amorphous Ga-Zn-O with Ga:Zn = 5:1, Ga atom (neighbours O at 1.82, 1.86, 1.87 and 1.95 Å; nearest metal Ga at 2.98 Å; 4.5 Å from the defect) at an O vacancy holding one H (charge 0; as H on metal; the missing O was bonded to 3 Ga; nearest metals Ga at 1.5 Å, Ga at 1.8 Å, Ga at 2.1 Å, Ga at 3.2 Å and Ga at 3.7 Å) by LAK on r²SCAN geometries (remark: not checked against measurements; a learned potential made the glass; the isotropic part lacks core polarization; this form is never the stable one in HSE06) -> a_iso for ⁶⁹Ga 59.2 MHz, smallest-magnitude ⁶⁹Ga A-tensor principal value 56.2 MHz, principal ⁶⁹Ga HFCC (middle in magnitude) 56.9 MHz, ⁶⁹Ga HFC tensor principal value of greatest magnitude 64.5 MHz
amorphous Ga-Zn-O with Ga:Zn = 1:1, Ga atom (neighbours O at 1.82, 1.83, 1.92 and 1.92 Å; nearest metal Zn at 2.84 Å; 7.72 Å from the defect) at an O vacancy holding one H (charge 0; as H on metal; the missing O was bonded to 2 Ga and 2 Zn; nearest metals Zn at 1.9 Å, Zn at 2.0 Å, Ga at 2.4 Å, Ga at 2.4 Å and Zn at 3.1 Å) by LAK on r²SCAN geometries (remark: not checked against measurements; a learned potential made the glass; the isotropic part lacks core polarization; this form is never the stable one in HSE06) -> a_iso for ⁶⁹Ga 53.3 MHz, smallest-magnitude ⁶⁹Ga A-tensor principal value 51.8 MHz, principal ⁶⁹Ga HFCC (middle in magnitude) 52.0 MHz, ⁶⁹Ga HFC tensor principal value of greatest magnitude 56.3 MHz